DFT results

Compound; Symmetry; System; Method; Remark; Surface energy [J/m2]
Al1 As3 In5 Sb3 (010); Amm2, No. 38; 8.6 Å thin film; LDA; doubtful: it includes the strain energy of another functional's geometry; 0.47
Al4 As1 In1 Sb4 (112̄0); R3m, No. 160; 8.7 Å thin film; PBEsol; -; 0.54
Al8 Rh1 (100); I4/mmm, No. 139; 8.4 Å thin film; r²SCAN+SOC; -; 1.07
double perovskite MgLa₂IrO₆ (010); -; 8.4 Å thin film; HSE06; doubtful: it includes the strain energy of another functional's geometry; 1.40
Cd1 In1 P1 Se1 (112̄0); R3m, No. 160; 6.3 Å thin film; PBEsol; -; 0.54
Rh2 Y2 Zn1 (010); Immm, No. 71; 11.6 Å thin film; OFR2; doubtful: it includes the strain energy of another functional's geometry; 1.54
Fe₃B (triiron boride); Pnma, No. 62; (010) surface plane, 13.0 Å thin film; r2SCAN; doubtful; 2.98
Ba1 Ca2 Mg2 Sn2 (101̄1); R3̄m, No. 166; 4.3 Å thin film; HISS; doubtful: it includes the strain energy of another functional's geometry; 0.77
ThCr2Si2-type RbCo2Se2; I4/mmm; (101) surface, 11.0 Å film; PBEsol; -; 0.62
UWC2; Pnma; (001) surface, 16.5 Å film; r²SCAN+SOC; doubtful: it includes the strain energy of another functional's geometry; 3.18
Au1 Pt1 (101̄0); P6₃/mmc, No. 194; 7.3 Å thin film; PET-OMAD-S (machine-learned potential); -; 1.20
As1 Ga2 Ti6 (101̄0); P6̄2m, No. 189; 12.1 Å thin film; PET-OMAD-S (machine-learned potential); -; 2.03
Br2 Cl1 Tl3 (010); Immm, No. 71; 13.0 Å thin film; r²SCAN+rVV10; -; 0.15
N3 W1 Y1 (010); Pmc2₁, No. 26; 17.7 Å thin film; PET-OMAD-S+D3(BJ) (machine-learned potential); -; 1.62
Ga6 Ir4 Y1 (001); I4̄2m, No. 121; 13.8 Å thin film; HSE06; doubtful: it includes the strain energy of another functional's geometry; 1.71
Ge1 Nb1 Ni1 (100); Pnma, No. 62; 12.5 Å thin film; HSE06; doubtful: it includes the strain energy of another functional's geometry; 2.88